Calculated properties

compound & symmetry & theory & result & lab value \\
\hline
Na4TeO5 & P-1 & r²SCAN & calculated density 4.10 g cm⁻³; decomposition energy (negative if stable) -80 meV per atom; E_coh 3.78 eV atom⁻¹ & - \\
CuGa2AsSe2 & I-4m2 & r²SCAN & calculated density 5.45 g cm⁻³; decomposition energy (negative if stable) 12 meV per atom; E_coh 3.44 eV atom⁻¹ & - \\
Nb5WOs2 & P-4m2 & r²SCAN & calculated density 12.73 g cm⁻³; decomposition energy (negative if stable) 0 meV per atom; E_coh 7.31 eV atom⁻¹; total DOS at the Fermi energy 0.44 per eV per atom & - \\
Hf3TaFe8 & P3m1 & r²SCAN & calculated density 11.33 g cm⁻³; decomposition energy (negative if stable) 15 meV per atom; E_coh 5.58 eV atom⁻¹; total DOS at the Fermi energy 0.57 per eV per atom & - \\
Sc3C2F & Cmcm & GGA-PBEsol & calculated density 3.98 g cm⁻³; decomposition energy (negative if stable) 55 meV per atom; total DOS at the Fermi energy 0.13 per eV per atom & - \\
ZrWC2 & P63/mmc & r²SCAN & calculated density 10.89 g cm⁻³; decomposition energy (negative if stable) 26 meV per atom; E_coh 7.78 eV atom⁻¹; total DOS at the Fermi energy 0.03 per eV per atom & - \\
Hf2TiNb4C5 & P-3m1 & r²SCAN & calculated density 8.96 g cm⁻³; decomposition energy (negative if stable) 8 meV per atom; E_coh 7.58 eV atom⁻¹; total DOS at the Fermi energy 0.27 per eV per atom & - \\
BAsO3 & P-3 & r²SCAN+rVV10 & calculated density 3.19 g cm⁻³; E_coh 5.42 eV atom⁻¹ & - \\
La2NSe & P4/nmm & r²SCAN & calculated density 6.27 g cm⁻³; E_coh 5.59 eV atom⁻¹; total DOS at the Fermi energy 0.491 per eV per atom & - \\
Mg2Fe3RhO8 & R-3m & r²SCAN+U & calculated density 4.87 g cm⁻³; decomposition energy (negative if stable) 22 meV per atom & - \\
Cr4O5F2 & C2/c & r²SCAN+U+rVV10 & calculated density 4.74 g cm⁻³ & - \\
PbZrO4 & Pc & r²SCAN & calculated density 7.96 g cm⁻³; E_coh 5.63 eV atom⁻¹ & - \\
Hf2Al & P63/mmc & r²SCAN & calculated density 10.77 g cm⁻³; decomposition energy (negative if stable) 37 meV per atom; E_coh 5.75 eV atom⁻¹; total DOS at the Fermi energy 0.77 per eV per atom & Hf2Al (I4/mcm): density 10.283 g/cm³ (X-ray) \\
Pt2Nb7N6 & R3m & r²SCAN & calculated density 10.40 g cm⁻³; decomposition energy (negative if stable) 125 meV per atom; E_coh 6.76 eV atom⁻¹; total DOS at the Fermi energy 0.33 per eV per atom & - \\
NaO2 & Cmce & r²SCAN & calculated density 2.39 g cm⁻³; E_coh 3.11 eV atom⁻¹ & NaO2 (cubic, Fm-3m): density 2.2 g/cm³ (298 K) \\
KGaSe2 & I4/mcm & r²SCAN+rVV10 & calculated density 4.33 g cm⁻³; decomposition energy (negative if stable) 16 meV per atom; E_coh 3.45 eV atom⁻¹ & - \\